{"compound": "layered hexagonal ZnO doped with 41.7 cat% Cd, held flat", "system": "stress-free, one quasi-random Zn28Cd20O48 cell", "method": "r2SCAN+rVV10", "effective CN of Zn": 4.2, "average length of bonds to Zn [Å]": 2.037, "effective CN of Cd": 4.7, "average length of bonds to Cd [Å]": 2.228, "effective CN of O": 4.3, "average length of bonds to O [Å]": 2.103}
{"compound": "metal-insulator-metal stack (amorphous HfO2, TaN(001) electrodes, O excess of 4.8 atoms/nm²)", "system": "mean line of the regular N atoms inside the electrode in a stack", "method": "r2SCAN ΔSCF", "remark": "one small model of the interface; the stack has a lower, rebuilt form", "nitrogen 1s photoelectron binding energy E_b below the Fermi level, calibrated to one experimental reference line [eV]": 398.02}
{"compound": "NiSi(010) (clean surface, Pnma indexing, b = shortest axis)", "system": "C atom (bonded to 3 H and C; 3.0 Å above the adsorbate-free surface's top heavy atom; one of 2 alike) of intact adsorbed AlEt3, coverage 0.89 per nm²", "method": "RPBE ΔSCF on r2SCAN+rVV10 geometries", "remark": "not checked against measurements; the thin slab distorts; the surface is metastable, as it has a lower form; at best metastable, as a reacted form is lower", "core-level C 1s binding-energy shift (relative to C bonded to 3 H and C in gaseous AlEt3, after adding the adsorbate-free surface's work function) [eV]": -1.58}
{"compound": "surface step NH3* + O* → NH2* + OH* on the (110) face of molybdenum", "method": "r2SCAN+rVV10//rev-vdW-DF2", "remark": "not checked against measurements", "reaction energy for separately adsorbed reactants and products [eV]": 0.26}
{"compound": "H-covered Si(001)-2×1, strained by +3.0% in its plane", "system": "reaction BH3(g) + H* → BH2* + H2(g) (exchange with a surface group; the two bonds swap partners) at a surface Si atom, 2.51 nm² cell", "method": "ωB97M-V//r2SCAN+rVV10 with a CCSD(T) cluster correction", "remark": "not checked against measurements", "ΔE_ads before reaction (negative if bound) [eV]": -0.62, "reaction energy with both reactants and products at infinite separation [eV]": 0.05, "E(adsorbed products) − E(separated reactants), before desorption [eV]": -0.01, "desorption energy of the gaseous product [eV]": 0.06}
{"compound": "two-atom system of uncharged Ru and Re in free space", "system": "lowest electronic state found, relative to the separate atoms", "method": "scalar-relativistic ωB97M-V", "remark": "not checked against measurements; lacks spin-orbit coupling, which matters here", "V(r = 1.8 Å) [eV]": -0.077, "V(r = 2 Å) [eV]": -1.307}
{"compound": "Ruddlesden-Popper form of Ba3Zr2O7", "system": "(001) film at -2% biaxial strain, space group Ccce", "method": "LDA", "remark": "not checked against measurements", "elastic strain energy relative to the stress-free state [meV per formula unit]": 120.7, "average in-plane stress σ_avg (> 0 for tension) [GPa]": -4.6}
{"compound": "gaseous SiCl(OMe)3⁻", "system": "doublet, anion of: chlorotrimethoxysilane", "method": "ωB97X-D3(BJ)", "remark": "the ion is at best metastable", "internuclear separation R(Si–Cl) [Å]": 2.497, "minimum Si–O distance between central atom and ligand [Å]": 1.675, "maximum Si–O distance (central atom to ligand) [Å]": 1.707, "smallest Cl–Si–O bond angle [°]": 94, "widest angle at silicon between Si–Cl and Si–O bonds [°]": 156, "smallest oxygen–silicon–oxygen angle [°]": 98}
{"compound": "pseudomorphic Mo/Re(0001)", "system": "3 monolayers", "method": "r2SCAN+rVV10", "Φ [eV]": 5.01, "d_min between first-ML atoms and substrate Re [Å]": 2.76, "QTAIM (Bader) charge per atom of the first layer [e]": 0.19, "absolute value of the Hirshfeld-projected spin moment per atom, top layer [μ_B]": 0.00, "top-layer ε_d relative to E_F [eV]": -0.06}
{"compound": "NiAl", "space_group": "Pm-3m", "system": "interstitial O (O_i) diffusion", "method": "PBEsol + harmonic transition-state theory on rescaled r2SCAN geometries and vibrations", "remark": "not checked against measurements; rough, as the barrier is comparable to kT; most of the impurity would be trapped at vacancies, so a measured diffusivity would be lower", "log10 of the diffusion coefficient in m²/s at 100 °C": -9.0, "log10 of the diffusion coefficient in m²/s at 400 °C": -8.5, "log10 of the diffusion coefficient in m²/s at 800 °C": -8.3, "diffusion activation energy Q (from the slope of the Arrhenius plot at 400 °C) [eV]": 0.06, "log10 of the diffusion pre-exponential factor D_0 (m²/s) at 400 °C": -8.0}
{"compound": "monoclinic (P21/c) HfO2 with Ga on 12.5% of the cation sites and Ta on 12.5% of the cation sites", "system": "stress-free, one quasi-random Hf24Ga4Ta4O64 cell", "method": "r2SCAN+rVV10", "remark": "not checked against measurements", "orientationally averaged ε_∞": 4.67}
{"compound": "amorphous Si3N4 surface with 4.3 NH2 nm⁻² and 4.3 NH nm⁻²", "system": "reaction Mo(C6H6)2 → Mo(C6H6)* + C6H6 at a full inhibitor layer of acetic acid (bound by AcOH + NH2* → C2H3O2* + NH3; 4.3 per nm²), 1.16 nm² cell", "method": "HSE06-D3(BJ)//r2SCAN+rVV10", "remark": "not checked against measurements; from a constrained structure, not a true saddle; its edge-sharing tetrahedra may be unusually reactive; one patch of a glass that a learned potential made; the slab has a lower form; the true top may be higher", "activation barrier from the adsorbed state [eV]": 1.30}